First-principles data

When H at the (310)[001] Σ5 STGB of bcc Mo (areal solute density 1.27 atoms/nm²) is calculated with RPBE (remark: the same calculation in r2SCAN missed its lab check), the segregation energy at the most stable site, relative to the most stable site in bulk Mo (negative = bound) is -0.74 eV.